Simulation summary

Q: What does r2SCAN with HSE06's shift give for amorphous Sb5S48Te47 (remark: a learned potential made the glass)?
A: The refractive index at 1550 nm is 4.075.

Task: estimate the r2SCAN with HSE06's shift result for Si18Te69Se13 glass (remark: a learned potential made the glass; this method failed a lab check: Tauc gap, between like materials).
Answer: calculated Tauc gap 0.814 eV

Task: estimate the r2SCAN with HSE06's shift result for 71TiO2–29PbO glass (mol%) (remark: a learned potential made the glass).
Answer: calculated Tauc gap 3.65 eV and refractive index at 633 nm 2.399

Task: estimate the DFT-r2SCAN result for amorphous Si68Ca20B12 oxynitride with 8% N (remark: a learned potential made the glass).
Answer: static dielectric constant 5.75